1. BaCu2Si [Pmmn, #59], neutral silicon self-interstitial (Si_{i}), pure-element reservoirs, 32-atom supercell: PBEsol defect formation energy 0.99 eV
2. ordered Ba0.5Sr0.5CuO4 [P1, #1]: HSE06 E_form -1.06 eV/atom
3. LaN2 [I4/mmm, #139], neutral vacancy on the lanthanum sublattice (V_{La}), La-rich environment, 24 atoms per supercell: LAK (remark: doubtful: it includes the strain energy of another functional's geometry) defect formation energy 4.65 eV
4. Rb2CuCl2Br2 [P21/c, #14], silver replacing copper (Ag_{Cu}), 1 out of 4: PBEsol (remark: doubtful: the run may have ended in a false, metastable or unconverged electronic or spin state) cell parameter a 8.926 Å, b-axis lattice constant 7.033 Å, c-axis length 7.032 Å, doped-site bond distance d_avg, averaged over the 6 nearest neighbours 2.609 Å, volume change per atom 2.310 %